Calculated properties

Hf4Ti2CN5 (P3m1), neutral Hf vacancy (site 4 of 4), 48-atom cell, from the pure elements | LDA (remark: doubtful: it includes the strain energy of another functional's geometry) | formation energy: 6.31 eV
Y₅Ni₂As (Fmmm, no. 69), neutral vacancy on the Y sublattice (3-fold site), 32-atom host supercell, chemical potentials taken from the elemental phases | r2SCAN | formation energy: 1.50 eV
In₂Al₄N₅As (P3m1, no. 156), neutral interstitial Al, 48-atom host supercell, chemical potentials taken from the elemental phases | PET-OMat-S (machine-learned potential) | formation energy: 3.14 eV
CaFeSn₃ (I4mm, no. 107), neutral vacancy on the Fe sublattice, 25-atom host supercell, chemical potentials taken from the elemental phases | r²SCAN+rVV10 (remark: doubtful: it includes the strain energy of another functional's geometry) | formation energy: -0.30 eV
SrRh4Si3 (P4/mmm), neutral Sr vacancy, 32-atom cell, from the pure elements | HSE06 (remark: doubtful: it includes the strain energy of another functional's geometry) | formation energy: 3.63 eV
Ba₃HfFe₂O₉ (P3̄m1, no. 164), neutral interstitial O, 30-atom host supercell, chemical potentials taken from the elemental phases | PBEsol (remark: doubtful: two programs disagree under PBEsol) | formation energy: 1.31 eV
CsKZnSn (P2₁/m, no. 11), neutral interstitial Sn, 32-atom host supercell, chemical potentials taken from the elemental phases | vdW-DF2 (remark: doubtful: it includes the strain energy of another functional's geometry) | formation energy: 1.55 eV
Hf₂Zr₂NbS₁₀ (P3̄m1, no. 164), neutral vacancy on the Hf sublattice, 45-atom host supercell, chemical potentials taken from the elemental phases | r²SCAN-L (remark: doubtful: it includes the strain energy of another functional's geometry) | formation energy: 7.52 eV
ScInN₂ (P1, no. 1), neutral Cu in an interstitial position, 24-atom host supercell, chemical potentials taken from the elemental phases | HSE06 (remark: doubtful: it includes the strain energy of another functional's geometry) | formation energy: 3.34 eV
In5Ga3Te3Se5 (P1), neutral Se vacancy (site 2 of 5), 32-atom cell, from the pure elements | r²SCAN+D4 | formation energy: 2.79 eV
yttrium dicarbide (C2/m, no. 12), neutral vacancy on the C sublattice (next to 2 C), 24-site supercell, μ_Y at the Y-rich limit | r²SCAN+rVV10 | formation energy: 0.85 eV
ScVP₂O₈ (C2/m, no. 12), neutral vacancy on the O sublattice (site 3 of 3), 36-atom host supercell, chemical potentials taken from the elemental phases | r²SCAN+D3(BJ) | formation energy: 5.55 eV
Sc₄InS₂ (Cmcm, no. 63), neutral vacancy on the S sublattice, 28-atom host supercell, chemical potentials taken from the elemental phases | AM05 (remark: doubtful: it includes the strain energy of another functional's geometry) | formation energy: 4.66 eV
Y₆NiIn₂ (P6̄2m, no. 189), neutral vacancy on the Y sublattice (14-fold site), 27-atom host supercell, chemical potentials taken from the elemental phases | HSE06 (remark: doubtful: it includes the strain energy of another functional's geometry) | formation energy: 2.06 eV
La2Pt4AuSn3 (P-4m2), neutral H interstitial, 30-atom cell, from the pure elements | SevenNet-0 (machine-learned potential) (remark: doubtful: it relaxed to a cell whose proportions differ from the given one's by over 8%) | formation energy: 0.11 eV
MgLu₂TiO₆ (P2₁/c, no. 14), neutral Li in an interstitial position, 40-atom host supercell, chemical potentials taken from the elemental phases | r2SCAN | formation energy: 1.25 eV